Computed values

HSE gives a defect pair of antisite C on the Si sublattice and antisite Si on the C sublattice (C_{Si}–Si_{C}) in 4H-silicon carbide (4H polytype, charge +1, spin 1/2, on the hexagonal site of C and the quasi-cubic site of Si, about Cs symmetry, nucleus: C with 3 C at 1.64 to 1.65 Å and 1 Si at 1.84 Å, part of the defect, 1.84 Å from the atom with the most spin) a principal ¹³C hyperfine value (smallest in size) of -3.81 MHz, a principal ¹³C hyperfine value (middle in size) of -5.89 MHz, a principal ¹³C hyperfine value (largest in size) of -6.31 MHz and a core-polarization part of the isotropic ¹³C hyperfine coupling of 0.38 MHz.
HSE gives substitutional Li (Li_{C}) in cubic diamond (carbon) (charge 0, spin 3/2, about C3v symmetry, nucleus: C with 4 C at 1.53 to 1.55 Å, 4.52 Å from the atom with the most spin, mean of 6 alike) a principal ¹³C hyperfine value (smallest in size) of 7.06 MHz, a principal ¹³C hyperfine value (middle in size) of 7.13 MHz, a principal ¹³C hyperfine value (largest in size) of 12.3 MHz and a core-polarization part of the isotropic ¹³C hyperfine coupling of -1.61 MHz.